Calculated properties

compound & space group & system & functional & remark & result \\
\hline
surface-bound NO on the (100) facet of rhodium & - & periodic surface cell of 1.16 square nanometres & optB88-vdW//rev-vdW-DF2 & - & mean adsorption energy per adsorbate (negative if bound) (12.0 per nm²) -2.44 eV; mean adsorption energy per adsorbate (negative if bound) (13.8 per nm²) -2.32 eV \\
the aqueous cleavage of the Si-N bond of Si(NH2)(OH)2-N(SiH3)2 (a cluster model of silicon nitride) by H2PO4⁻ & - & 3 further explicit waters, etchant at 1 mol/L, associative path & ωB97M-V/SMD//B3LYP-D4 & this method missed its lab check; probably overstates the barrier, as another protonated group would leave first; ωB97M-V's Si-N barriers are far below those from measured etch rates & gas-phase electronic part of the Gibbs energy barrier at 25 °C 85.5 kJ/mol; continuum solvation part of the Gibbs energy barrier at 25 °C -43.9 kJ/mol; zero-point part of the Gibbs energy barrier at 25 °C -3.5 kJ/mol; thermal enthalpy part of the Gibbs energy barrier at 25 °C -2.0 kJ/mol; entropic (-TΔS) part of the Gibbs energy barrier at 25 °C 3.7 kJ/mol \\
InN(11$\bar{2}$0) clean surface & - & reaction N2H4(g) → N2H3* + H* (dissociative adsorption; N2H3 goes to the In atom and H to the N atom) at two bonded surface atoms (bare In and bare N), 1.40 nm² simulation cell & r2SCAN+rVV10 & not checked against measurements & adsorption energy before reaction (negative if bound) -2.06 eV; reaction energy (from the separated reactants to the product) -1.33 eV; reaction energy (from the separated reactants to the product, at the best site found) -2.19 eV \\
amorphous In-Ga-O with In:Ga = 1:2 & - & In atom (with a share of the trapped electrons; neighbours O at 2.10, 2.38 and 2.54 Å; nearest metal Ga at 3.04 Å; 2.52 Å from the defect) at an O vacancy holding one H (charge -1; as H on metal; the missing O was bonded to 1 In and 3 Ga; nearest metals Ga at 1.7 Å, Ga at 1.9 Å, Ga at 2.2 Å, In at 2.5 Å and Ga at 3.4 Å) & HSE06 on r2SCAN geometries & such values missed their lab check, which had only other elements; a learned potential made the glass; it may ionize in a larger cell; metals trap two of the electrons, and in HSE06 such forms are almost never as stable as charge +1 & quadrupole coupling C_Q of ¹¹⁵In -415 MHz; field-gradient asymmetry η 0.32 \\
orthorhombic (Pca2_1) Hf$_{0.5}$Zr$_{0.5}$O$_2$(001) ferroelectric capacitor with Ta-terminated TaN(111) electrodes at zero bias & - & 8 cation planes thick, ordered alloy, rock-salt TaN strained to fit the film, abrupt single-domain model, polarization counted from cubic fluorite, with 1/2 O added and 1/2 H added for each outermost cation at its top interface, polarized away from the top interface & PBEsol on r2SCAN+rVV10 geometries & not checked against measurements; an electrode reconstructed; an electrode reconstructed in the reference capacitor; includes any change in the interface's reconstruction & energy change from the stoichiometric interface (relative to O2 and H2 at 0 K, uncorrected) -5.22 eV per OH added \\
CHCC* → CH* + C2* step on the ScSi(010) slab with Sc and Si in its terminating layer (bulk axis order c < a < b) & - & - & rev-vdW-DF2 & not checked against measurements & reaction energy (each species adsorbed separately) 0.28 eV \\
hydroxylated monoclinic ZrO2(-111), with 4.5 bridging OH per nm² & - & reaction O-H* + Zr(MeCp)2Me(OMe) → O-Zr(MeCp)2(OMe)* + CH4 (first ligand exchange), 1.33 nm² cell & transition-state theory on rev-vdW-DF2//r2SCAN+rVV10 & r2SCAN+rVV10 missed its lab check on barriers & log10 of the rate constant of crossing the barrier in s⁻¹ (from the adsorbed state, 100 °C) 7.0; log10 of the rate constant of crossing the barrier in s⁻¹ (from the adsorbed state, 200 °C) 8.3; log10 of the rate constant of crossing the barrier in s⁻¹ (from the adsorbed state, 300 °C) 9.2; log10 of the rate constant of crossing the barrier in s⁻¹ (from the adsorbed state, 400 °C) 9.8 \\
clean Ge(100)-p(2×2) buckled-dimer surface after addition of 0.8 HCl per nm² & - & recoil ejection of H from the surface, H recoil perpendicular to and away from the surface, site 0.52 Å below the outermost atom, 1 H–Ge surface bond, cell area 1.28 nm², 0 K & r2SCAN molecular dynamics & this method missed its lab check on differences between elements' cohesive energies; from the kinematics of one elastic head-on hit from behind, so not a sputtering threshold & minimum He ion energy to give the threshold recoil 4.96 eV; minimum Ne ion energy to give the threshold recoil 17.6 eV; minimum Ar ion energy to give the threshold recoil 33.2 eV; minimum Kr ion energy to give the threshold recoil 67.9 eV; minimum Xe ion energy to give the threshold recoil 105 eV; minimum electron energy to give the threshold recoil 1.46 keV \\
clean Al(111) & - & Zr atom (bonded to 4 N, and to 2 Al of the surface) of intact adsorbed Zr(NMe2)4, surface coverage 0.91 nm⁻² & r2SCAN+rVV10 & - & shortest bond length Zr-N 2.05 Å; longest bond length Zr-N 2.39 Å; shortest bond length Zr-Al (to the surface) 3.11 Å; longest bond length Zr-Al (to the surface) 3.14 Å; height above the adsorbate-free surface's top heavy atom 2.9 Å \\
amorphous Ga-Zn-O with Ga:Zn = 5:1 & - & Ga atom (bonded to 5 O; to 4 O without the defect; 2.45 Å from the defect) at interstitial H (charge -1; as a hydroxyl; nearest metals Ga at 2.4 Å, Ga at 2.5 Å, Ga at 2.9 Å, Ga at 3.0 Å and Ga at 3.2 Å) & HSE06 on r2SCAN geometries & such values missed their lab check; a learned potential made the glass; metals trap two of the electrons; includes a lasting rearrangement of the glass & quadrupole coupling C_Q of ⁷¹Ga -7.4 MHz \\
zinc blende silicon carbide & - & point defect Co$_\text{i}$, defect conc. 1E20/cm3, q = +1, 2 unpaired e⁻, excl. free-carrier scattering & HSE06 (partly with r2SCAN force constants) + T-matrix and Boltzmann transport & the same calculation in r2SCAN missed its lab check on dopants that give free carriers; the defect's scattering is probably a little low; leaves out scattering by the defect's spin or reorientation; may not be converged in the phonon mesh; from a small supercell, whose images affect the defect strongly & reduction of the lattice thermal conductivity at 300 K 60 %; added thermal resistivity at 300 K 2.8 m K/kW \\
HfO2 & Pca21 & W on Hf's site, charge -1, spin 3/2, about C1 symmetry, nucleus: Hf with 7 O at 2.05 to 2.22 Å, 3.4 Å from the atom with the most spin & PBEsol on HSE06 geometries & the electron may be partly the host's own & net spin on the atom (in its Voronoi cell) 0.011 electrons \\
Si monomer on W(211) & - & - & transition-state theory on r2SCAN+rVV10 with PBEsol's prefactor & this method missed its lab check on barriers; the program warned about an electronic state; the slab's magnetism may be an artefact & rate per path of hopping in the easiest direction (25 °C) 56 s⁻¹; rate per path of hopping in the easiest direction (100 °C) 8900 s⁻¹; rate per path of hopping in the easiest direction (250 °C) 2.9e+06 s⁻¹; rate per path of hopping in the easiest direction (400 °C) 7.1e+07 s⁻¹ \\
NiAl(110) with 4.3 Br per nm² on its terrace & - & etch step *NiBr + *Br → NiBr2(g) (the Ni is an adatom, and takes Br from the terrace), 0.92 nm² cell & RPBE//r2SCAN+rVV10 & not checked against measurements & reaction energy (to the adsorbed product in its lowest form found) -0.14 eV \\
nickel monosilicide & Pnma, #62 & unsupported nanowire of diameter 2.04 nm with its axis along [010], made, 92 atoms per unit cell, composition Ni$_{46}$Si$_{46}$, T = 300 K, transport along the wire axis & DFT (r2SCAN) & not checked against measurements & ballistic conductance 18.1 G₀; ballistic conductance per cross-sectional area 0.428 ×10¹⁵ S/m²; ratio to the bulk's ballistic conductance per area 0.755; ratio to the bulk's conductivity (at the same constant relaxation time) 0.334 \\
reaction of Si(CH$_3$)$_3$(NH$_2$) with NH$_3$ to form Si(CH$_3$)$_2$(NH$_2$)$_2$ and CH$_4$ in the gas phase & - & - & transition-state theory with Eckart tunneling on CCSD(T)//ωB97X-D3(BJ) & the same calculation in ωB97M-V missed its lab check on rates & log10 of the rate constant in cm³ molecule⁻¹ s⁻¹ (100 °C, high-pressure limit) -41.9; log10 of the rate constant in cm³ molecule⁻¹ s⁻¹ (200 °C, high-pressure limit) -36.1; log10 of the rate constant in cm³ molecule⁻¹ s⁻¹ (300 °C, high-pressure limit) -32.2; log10 of the rate constant in cm³ molecule⁻¹ s⁻¹ (400 °C, high-pressure limit) -29.4 \\
hydroxyl-covered (0001) face of alpha-Al$_2$O$_3$ with 15.3 bridged OH groups/nm² & - & band of the O-H stretch of weakly hydrogen-bonded OH bonded to two Al (3 modes per cell) at the reacting site after the step O-H* + HfBr4 → O-HfBr3* + HBr, slab model with a cell area of 1.4 nm² & DFT (PBEsol) & such values missed their lab check in r2SCAN+rVV10; the product may have lower forms & harmonic wavenumber (intensity-weighted mean) 3500 cm-1 \\
Al(C$_2$H$_5$)$_3$(ads) → Al(C$_2$H$_5$)$_2$(ads) + C$_2$H$_5$(ads) on RhAl(110) (Al/Rh termination, Al precoverage 15.8 nm⁻²) & - & periodic surface cell of 1.01 square nanometres & harmonic transition-state theory on r2SCAN+rVV10//rev-vdW-DF2 & the same calculation in rev-vdW-DF2 missed its lab check on clean surfaces' barriers; the surface itself rearranges; may be too fast, as any rise to the separated fragments isn't counted & log10 of the forward rate constant in s⁻¹ (200 °C) 12.2; log10 of the forward rate constant in s⁻¹ (300 °C) 12.3; log10 of the forward rate constant in s⁻¹ (400 °C) 12.3; log10 of the reaction probability per collision from the gas (300 °C) 0.0 \\
oxidation by aqueous H$_2$O$_2$ of the Si–Si bond in silicon modeled as a SiH$_2$(SiH$_3$)–SiH$_3$ cluster & - & 2 extra explicit H2O, [etchant] = 1 M, multistep oxidation pathway & PBE0-D3(BJ)/SMD//B3LYP-D4 & this method missed its lab check & Gibbs energy of the reactant complex relative to the separated reactants (25 °C) 23.8 kJ/mol; Gibbs energy of the first transition state relative to the separated reactants (Si-O forms, 25 °C) 122.0 kJ/mol; Gibbs energy of the intermediate relative to the separated reactants (with the bond whole, 25 °C) 111.1 kJ/mol; Gibbs energy of the second transition state relative to the separated reactants (Si-O forms, Si-Si breaks and O-O breaks, 25 °C) 113.6 kJ/mol; Gibbs energy of the product complex relative to the separated reactants (25 °C) -441.5 kJ/mol \\
bare In$_{0.5}$Ga$_{0.5}$As (110) substrate & - & C atom (bonded to O, and to Ga of the surface) of intact adsorbed CO, surface coverage 0.69 nm⁻² & r2SCAN on r2SCAN+rVV10 geometries & the alloy is an ordered stand-in & Bader charge of C (ground state) 1.06 e \\
bare Cu(111) & - & Al atom (in CH3Al; bonded to C, and to 3 Cu of the surface) of the adsorbed product of the step AlMe2* → AlMe* + Me* (earlier: AlMe3 monomer dissociates at its bond to Me), coverage 1.14 per nm² & r2SCAN ΔSCF on r2SCAN+rVV10 geometries & not checked against measurements; the product may have lower forms & core-level Al 2p3/2 binding-energy shift (relative to Al bonded to 3 C in gaseous AlMe3, after adding the adsorbate-free surface's work function) -1.82 eV; initial-state part of the Al 2p3/2 shift (relative to Al bonded to 3 C in gaseous AlMe3, after adding the adsorbate-free surface's work function) 1.86 eV; final-state (screening) part of the Al 2p3/2 shift (relative to Al bonded to 3 C in gaseous AlMe3, after adding the adsorbate-free surface's work function) -3.68 eV \\
B at the coincidence interface of Cu(111) with Si-terminated 3C-SiC(111) & - & one solute atom per 0.72 nm², matched at 13:9 surface cells, rotated by 13.9°, SiC strained by -1.4% and -1.4% & DFT (r2SCAN) & this method missed its lab check; an idealized interface, with no sites tried inside the SiC; the conductor would break within itself first; includes a transfer of charge that parted faces wouldn't have & Rice-Wang change in the work of separation per solute atom (negative if embrittling) (solute on the SiC fracture surface) -1.31 eV; change in the work of separation per area (solute on the SiC fracture surface) -0.29 J/m² \\
(101)-oriented alpha-cristobalite SiO$_2$ with 4.9 Q3 Si-OH surface sites per nm² & - & band of the bend of OH bonded to Si (mixed with the Si-O stretch of OH bonded to Si; motion of the slab's own bonds; the lower in wavenumber of 2 such; 4 modes per cell) at the reacting site before the step O-MoOCl3* + H2O → O-MoOCl2(OH)* + HCl (earlier: MoOCl4 binds at O-H and loses Cl as HCl), slab model with a cell area of 1.6 nm² & r2SCAN+rVV10 & such values missed their lab check in r2SCAN+rVV10 & harmonic wavenumber (intensity-weighted mean) 888 cm-1 \\
cleavage of chlorine from surface-bound Al(C$_2$H$_5$)Cl$_2$, with Al(C$_2$H$_5$)Cl and Cl both staying adsorbed, on Ni$_2$Al$_3$(10$\bar{1}$1) terminated by aluminum & - & - & harmonic transition-state theory on r2SCAN+rVV10//rev-vdW-DF2 & the same calculation in rev-vdW-DF2 missed its lab check on barriers & log10 of the forward rate constant in s⁻¹ (200 °C) 8.5; log10 of the forward rate constant in s⁻¹ (300 °C) 9.3; log10 of the forward rate constant in s⁻¹ (400 °C) 9.9; log10 of the backward rate constant in s⁻¹ (300 °C, per site at unit coverages) 10.0; log10 of the reaction probability per collision from the gas (300 °C) 0.0 \\
the gas-phase protolysis GeH4 + (CH3)2NNH2 → GeH3NHN(CH3)2 + H2 & - & - & ωB97M-V//ωB97X-D3(BJ) & this method missed its lab check on activation energies & activation enthalpy at 298 K (from separated reactants, singlet path) 201.8 kJ/mol \\
substitutional N at the C site near the interface between SiO$_2$ and the polar faces of 4H-SiC & - & site bound to 4 Si in 4H-SiC, 1.5 Å from interface 1, where its (0001) silicon face meets SiO$_2$ & DFT (r2SCAN) & one site in one model; shallow levels aren't counted & stable charge across the gap of 4H-SiC 1 e \\
amorphous phase of GeO$_2$ & - & one HF molecule & rev-vdW-DF2 on r2SCAN+rVV10 geometries & not checked against measurements; a learned potential made the glass; in some cells a lower path may be missing, or the gas reacts beyond the saddle, or one of the path's saddles is unconfirmed, so the barrier may be too low & barrier to permeation (highest point of the easiest path through the glass, relative to the free gas, median over 5 cells) -0.02 eV; barrier to diffusion (highest point of the easiest path through the glass, relative to the lowest site, median over 5 cells) 0.60 eV \\
planar-constrained hexagonal h-AlN with 12.5% of the cations replaced by Sr and 12.5% by Ti & - & stress-free, Al$_{36}$Sr$_6$Ti$_6$N$_{48}$ SQS supercell, one configuration & r2SCAN+rVV10 & not checked against measurements & energy relative to the wurtzite phase 214.8 meV per formula unit \\
O-site F in amorphous Ga-Zn mixed oxide ([Ga]:[Zn] = 2:1) & - & O site, first coordination shell in the undefected structure: 2 Ga (1.82, 1.95 Å) + 1 Zn (1.98 Å) & DFT (r2SCAN) & a learned potential made the glass; not checked against measurements; one site in one model & reaction energy of filling the O vacancy (negative if favourable) (from ½F2, charge 0 when empty and +1 when filled, Fermi level at the conduction band minimum) -4.34 eV; reaction energy of filling the O vacancy (negative if favourable) (from ½F2, charge +2 when empty and +1 when filled, Fermi level at the conduction band minimum) -4.69 eV \\
zinc blende boron phosphide & F$\bar{4}$3m, #216 & point defect H$_\text{P}$, q = -1, S = 1/2, H relaxed off-site, no electron-phonon scattering, defect density 1e20 cm⁻³, RTA at 300 K & r2SCAN + T-matrix and Boltzmann transport & this method missed its lab check on dopants that give free carriers; leaves out scattering by the defect's spin or reorientation & phonon frequency (below which 50% of the heat is carried) 3.5 THz; phonon mean free path (below which 50% of the heat is carried) 560 nm \\
zircon-type hafnium orthosilicate & - & point defect Fe$_\text{Hf}$, charge -1, spin 5/2, about D2d symmetry, nucleus: Hf with 8 O at 2.06 to 2.28 Å, 3.56 Å from the atom with the most spin, mean of 4 alike & hybrid DFT (HSE06) & - & net spin on the atom (in its Voronoi cell) 0.002 electrons; net d spin on the atom (in its PAW sphere) 0.002 electrons \\
near-surface S diffusion into the Si-terminated NbSi$_2$(10$\bar{1}$2) slab & - & 1.0 sulfur atoms nm⁻², surface to subsurface (depth ≤ 2.15 Å), most stable site in each region & r2SCAN+rVV10 + harmonic transition-state theory on rescaled rev-vdW-DF2 geometries and vibrations & not checked against measurements; a lower route may have been missed; rough, as the saddle is mainly a motion of other atoms; the saddle leads to a state with a displaced host atom & log10 of the rate constant in s⁻¹ (200 °C) -46.8; log10 of the rate constant in s⁻¹ (300 °C) -36.4; log10 of the rate constant in s⁻¹ (400 °C) -29.1 \\